| crystal | system | theory | remark | result |
|---|---|---|---|---|
| indium zinc oxide (amorphous, 1 In per 2 Zn) | Zn atom (bonded to 5 O; to 4 O without the defect; 3.81 Å from the defect) at an O vacancy (charge +2; the missing O was bonded to 1 In and 3 Zn; nearest metals In at 2.3 Å, Zn at 2.4 Å, Zn at 2.5 Å, Zn at 2.7 Å and Zn at 3.3 Å) | r2SCAN | not checked against measurements; a learned potential made the glass; without the cell's charged background, about 0.2 eV higher per unit of positive charge; with the core hole its sign may differ | ΔE_B(Zn 1s, initial state) with respect to the pristine-film Zn average 0.18 eV; initial-state zinc 1s core-electron binding energy minus that of the same atom without the defect 0.17 eV |
| Ru(0001), with a quarter layer of O in hcp hollows (2×2) | Si atom (in Cl4Si2; bonded to 2 Cl and Si, and to 2 Ru of the surface) of reacted Si2Cl6 (split into Cl4Si2 (on O and Ru) and 2 × Cl (on Ru)), coverage 0.99 per nm² | r2SCAN ΔSCF on r2SCAN+rVV10 geometries | its lab check passed, but had no case like this; other products may be lower | E_B(Si 2p3/2) (E_F = 0, calibrated to one experimental line) 100.59 eV |
| Hf + Hf system (two neutral atoms in free space) | lowest state found, E(AB) − E(A) − E(B) | scalar-relativistic LDA | not checked against measurements; lacks spin-orbit coupling, which matters here | V(r = 1.8 Å) 1.461 eV; V(r = 2 Å) -2.092 eV; V(r = 2.2 Å) -3.470 eV |
| OH-terminated amorphous SiO2 (4.1 OH nm⁻²) | gain peak (mostly the skeletal bend at C bonded to two C and Si) in the infrared difference spectrum (after less before, reacting groups only, field normal to the surface, 20 cm-1 line width) of the step O-H* + SiPh(OMe)3 → O-SiPh(OMe)2* + MeOH, in-plane cell area of 1.5 nm² | r2SCAN+rVV10 | such values missed their lab check in r2SCAN+rVV10; one small patch, and a learned potential made the glass; the product may have lower forms | harmonic vibrational frequency 1149 cm-1 |
| gaseous Y(NHtBu)3 | - | PBE0-D3(BJ) | - | electric dipole moment 0.03 D; HOMO energy, E_HOMO -5.82 eV; computed HOMO-LUMO energy gap 4.68 eV; ZPE correction to the electronic energy 1078.5 kJ/mol; standard entropy S° at 298 K 649 J/(mol K); harmonic wavenumber of the strongest infrared band 1251 cm-1 |
| gas-phase reaction Nb(NtBu)H(NEt2)2 → Nb(NtBu)(NEt2) + HNEt2 | - | ωB97M(2)//PBE0-D3(BJ) | not checked against measurements; a ground state's spin is unsure | enthalpy of reaction at 298 K 318.6 kJ/mol |
| Mo–O bond cleavage in MoO2(OH)-OMoO2OH (MoO3 cluster model) by HO2⁻ in aqueous solution with the anion's O–O bond left intact | 3 added explicit waters, c(etchant) = 1 mol/L, via initial addition of the new group to the metal | r2SCAN-D4/SMD//B3LYP-D4 | this method missed its lab check; the vibrations don't confirm a saddle; includes the metal's uptake of water; the metal may hold too few waters; forms with a further bridge, which can be much lower, were left out | G(TS1) − G(separated reactants) for Mo–O formation at 25 °C -80.9 kJ/mol; Gibbs free energy change from the isolated reactants to transition state 3 (molybdenum–oxygen bond scission) at 25 °C -78.7 kJ/mol |
| H-terminated Si(100)-(2×1) (initially one H per dimer atom) with 0.8 H atoms per nm² replaced by Cl | recoil ejection of SiCl from the surface, COM kick to SiCl along the outward normal, E_recoil = 9.692 eV, 3 Si-Si bonds to slab, group's Si at depth 1.94 Å from topmost atom, A_cell = 1.18 nm², T = 0 K, one run | r2SCAN molecular dynamics | - | net spin moment inside the atomic spheres of the SiCl at 9.64 fs 0.00 μ_B; net spin moment inside the atomic spheres of the SiCl at 20.01 fs 0.00 μ_B; net spin moment inside the atomic spheres of the SiCl at 33.35 fs 0.00 μ_B; net spin moment inside the atomic spheres of the SiCl at 48.57 fs 0.00 μ_B; net spin moment inside the atomic spheres of the SiCl at 66.17 fs 0.00 μ_B; net spin moment inside the atomic spheres of the SiCl at 88.17 fs 0.00 μ_B |